Calculated properties

When ordered In0.25Al0.75N (R3m) (+3.6% biaxial strain in the (0001) plane) is calculated with DFT (PBEsol), the mean atomic volume is 12.3 Å³ per atom. We ran HSE06 hybrid DFT on Hf3Cu (P4/mmm) and found that its average DOS within approximately ±0.2 eV of the Fermi level is 0.577 states/eV per atom, its average vF is 2.911 10⁵ m/s, its polycrystalline shear modulus in the Voigt-Reuss-Hill approximation is 59.38 GPa, its isotropic Young's modulus in the Voigt–Reuss–Hill (VRH) scheme is 151.6 GPa, its single-crystal elastic constant C11 is 196.2 GPa and its single-crystal elastic constant C12 is 63.07 GPa. We ran MACE-MPA-0 (machine-learned potential) on SnGe7Si4 (P1) (-0.8% biaxial strain in the (001) plane) and found that its mean atomic volume is 22.9 Å³ per atom. When CdSn2I3Br3 (Cm) is calculated with r2SCAN+rVV10 (remark: doubtful: the cell and its end members may not have kept one structure), the E_mix (ref. CdSn2I6 and CdSn2Br6, both C2/m) is 24.43 meV/atom.